DFT results

r2SCAN on r2SCAN+rVV10 geometries run on slab model of the cubic HfO2 (111) surface (Fm-3m, free-standing, 5 cation layers), adsorbate density 4 H2O/44 Å² on each face (remark: not checked against measurements; the film left that phase as it relaxed, and what it became depends on the search; sensitive to the arrangement of H) finished: size of the vacuum-level shift from one face to the other = 0.00 eV